With PBEsol + harmonic transition-state theory on rescaled r2SCAN geometries and vibrations, we obtain for I migration by the interstitial mechanism in Al3Sc (Pm-3m) (at rest I takes a site of Al and pushes that atom out, under 1 bar each of HI and H2, as if the solution stayed dilute and no compound formed) (remark: not checked against measurements; the small cell strains the interstitial, raising its energy; the small cell strains the saddle, raising its energy) a base-10 logarithm of the permeability in atoms per meter per second at 100 °C of -71.1, a base-10 logarithm of the permeability in atoms per meter per second at 400 °C of -31.8 and a base-10 logarithm of the permeability in atoms per meter per second at 800 °C of -13.5. Calculations on F migration by the interstitial mechanism in TiSi (Pnma) (in the fastest direction, along [010], under 1 bar of F2, as if the solution stayed dilute and no compound formed) with r2SCAN + harmonic transition-state theory (remark: not checked against measurements; beyond the dilute limit, so only a formal value) yield a base-10 logarithm of the permeability in atoms per meter per second at 100 °C of 14.3 and a base-10 logarithm of the permeability in atoms per meter per second at 400 °C of 15.9.